DFT results

1. Cu12 Sn1 Zn3 (No. 123), at 16 gigapascals: MVS (remark: doubtful: the run may have ended in a false, metastable or unconverged electronic or spin state) density of states within about 0.4 eV of the Fermi level 0.253 states/eV per atom
2. L12 LuGa3, lattice parameters set to UGa3 values: HSE06 density of states within about 0.4 eV of the Fermi level 0.384 states/eV per atom
3. Al4 Ce2 Pd1 Pt5 (No. 65), lattice parameters set to Ca2PdPt5Al4 values: r²SCAN (remark: doubtful) density of states within about 0.4 eV of the Fermi level 0.845 states/eV per atom
4. Hf1 Se10 W4 (No. 164): r²SCAN+rVV10 density of states within about 0.4 eV of the Fermi level 0.426 states/eV per atom
5. VPd4Au3 (Fmmm), -1% biaxial strain in the (001) plane: PBEsol density of states within about 0.4 eV of the Fermi level 0.779 states/eV per atom, largest spin moment on one atom 1.296 μB, mean in-plane stress, positive in tension -1.913 GPa
6. As1 Cu1 N2 (No. 5): rev-vdW-DF2 density of states within about 0.4 eV of the Fermi level 0.426 states/eV per atom
7. Ge4 Pb5 Si7 (No. 6), strained +3.6% in shear between [010] and [001]: PBEsol density of states within about 0.4 eV of the Fermi level 0.236 states/eV per atom, energy relative to the unstrained cell 1.590 meV/atom, shear stress 0.539 GPa
8. Al2 Fe2 Ir2 Mn1 Ti1 (No. 115), ordered, space group P-4m2, 100% unlike pairs: r²SCAN (remark: doubtful: the cells may be in different spin or electronic states, so their differences needn't come from the stated change) density of states within about 0.4 eV of the Fermi level 0.902 states/eV per atom, spin polarisation near the Fermi level -20.84 %